First-principles data

crystal & symmetry & system & functional & remark & result \\
\hline
layered hexagonal (held flat) AlN with Be on 12.5% of the cation sites and Ge on 12.5% of the cation sites & - & stress-free, one quasi-random Al36Be6Ge6N48 cell & DFT (LDA) & not checked against measurements & lattice constant a 3.224 Å; lattice constant c 4.203 Å \\
zinc blende AlN with Ga on 12.5% of the cation sites and Lu on 12.5% of the cation sites & - & stress-free, one quasi-random Al36Ga6Lu6N48 cell & DFT-r2SCAN & not checked against measurements & lattice constant a 4.478 Å \\
polar orthorhombic (Pca21) HfO2 with Y on 6.25% of the cation sites and V on 6.25% of the cation sites & - & stress-free, one quasi-random Hf28Y2V2O64 cell & DFT-r2SCAN & not checked against measurements & lattice constant a 5.301 Å; lattice constant b 5.033 Å; lattice constant c 5.072 Å \\
8-formula-unit perovskite SrZrO₃ cell containing 1 La and 1 Li in place of Sr atoms & - & lowest-energy ordering sampled, stress-free Pm structure, pseudocubic axes labeled so that a ≤ b ≤ c & DFT (LDA) & not checked against measurements & lattice constant a 4.034 Å; lattice constant b 4.042 Å; lattice constant c 4.047 Å; volume per formula unit 65.98 Å³; mean bond angle at the anions that join octahedra 152.1 degrees; largest deviation of a cell angle from 90° 1.0 degrees \\
a (101) superlattice of rutile TiO2 and GeO2 & - & 1 and 3 cation planes in turn, stress-free, space group P21/c, the ideal rutile cell's axes & DFT (LDA) & not checked against measurements & lattice constant a 4.413 Å; lattice constant b 4.415 Å; lattice constant c 2.898 Å; volume per formula unit 28.23 Å³; largest deviation of a cell angle from 90° 0.2 degrees \\
(Sr, Zr) co-doped layered hexagonal AlN with 8.33% Sr and 8.33% Zr on the cation sites, layers held flat & - & fully relaxed Al₄₀Sr₄Zr₄N₄₈ supercell, one special quasi-random structure & DFT-PBEsol & not checked against measurements & lattice constant a 3.419 Å; lattice constant c 4.332 Å \\
polar Pca2₁ HfO₂ with cation-site fractions of 12.5% Sc and 6.25% W & - & fully relaxed Hf₂₆Sc₄W₂O₆₄ supercell, one special quasi-random structure & DFT-r2SCAN & not checked against measurements & lattice constant a 5.252 Å; lattice constant b 5.016 Å; lattice constant c 5.051 Å \\
V- and N-doped o-ZrO₂ (Pca2₁), V on 3.12% of cation sites and N on 1.56% of anion sites & - & fully relaxed Zr₃₁VO₆₃N supercell, one special quasi-random structure & DFT (LDA) & not checked against measurements & lattice constant a 5.215 Å; lattice constant b 5.006 Å; lattice constant c 5.025 Å \\
zinc blende Al₀.₆₇Sc₀.₃₃N co-doped with 8.33% Ca and 8.33% Hf on the cation sites & - & fully relaxed Al₂₄Sc₁₆Hf₄Ca₄N₄₈ supercell, one special quasi-random structure & DFT-PBEsol & not checked against measurements & lattice constant a 4.645 Å \\
copper iodide CuI & #216 & - & DFT-r2SCAN & - & lattice constant a 6.013 Å \\
cubic zinc-blende Zn₀.₆₇Mg₀.₃₃O with Sc substituted on 12.5% of the cation sites and 6.25% of the cation sites left vacant for charge compensation & - & fully relaxed Zn₂₃Mg₁₆Sc₆O₄₈ supercell, one special quasi-random structure & DFT-r2SCAN & not checked against measurements & lattice constant a 4.575 Å \\
perovskite BaZrO3 with 1 La for Ba and 1 Na for Ba in 8 formula units & - & lowest arrangement found, stress-free, space group P-4m2, pseudocubic axes a ≤ b ≤ c & DFT-PBEsol & not checked against measurements & lattice constant a 4.137 Å; lattice constant b 4.137 Å; lattice constant c 4.169 Å; volume per formula unit 71.34 Å³; mean bond angle at the anions that join octahedra 164.1 degrees \\